Computed values

DFT-LDA gives Co at the symmetric Σ11 (113)[1-10] tilt GB in face-centered cubic Cu (replacing Cu, 3.14 solute atoms per nm²) (remark: the solute's site lies off the boundary plane) a magnetic moment of the Co impurity of 1.02 μB. HSE06 hybrid DFT predicts that the point defect Sn(Hf) in monoclinic hafnium dioxide (total spin moment of 1 μB in the -1 charge state and 0 μB in the -2 charge state) (remark: one charge is never the lowest (negative U); such values missed their lab check) has a structural relaxation energy of the q = -1 state from the atomic positions of the q = -2 state of 1.18 eV, a S (q = -1, from the q = -2 geometry) of 23, an effective vibrational quantum ħΩ at charge -1 along the generalized coordinate Q between charge states -1 and -2 of 45 meV, a structural relaxation energy of the q = -2 state from the atomic positions of the q = -1 state of 1.11 eV, a S (q = -2, from the q = -1 geometry) of 23 and an effective vibrational quantum ħΩ at charge -2 along the generalized coordinate Q between charge states -1 and -2 of 42 meV. transition-state theory on rev-vdW-DF2//r2SCAN+rVV10 predicts that the reaction [C2H3O2]* + CoCp2 → C5H5* + [C2H3O2]Co(C5H5) (CoCp2 = bis(cyclopentadienyl)cobalt) at a full inhibitor layer of acetic acid (bound by AcOH + OH* → C2H3O2* + H2O; 0.7 per nm²) on methylated amorphous SiO2 (a model of SiOCH), with 2.8 Si-CH3 and 1.4 OH per nm² (1.45 nm² cell, gas at 10 Pa) (remark: not checked against measurements; a higher saddle may lie on the way; from a constrained structure, not a true saddle; its electronic state is in doubt; one patch of a glass that a learned potential made; the slab may have a lower form; with estimated vibrations) has a lg(k/s⁻¹) for the reaction starting from the adsorbed state, 250 °C of -15.9. LAK on r2SCAN geometries predicts that a Ga atom (bonded to 4 O at 1.84 to 1.88 Å) in low-density amorphous InGaZnO4 (5.53 g/cm³) (non-defective cell, melt-quench realization 5) (remark: such values missed their lab check; a learned potential made the glass) has a C_Q(⁷¹Ga) of 12.6 MHz.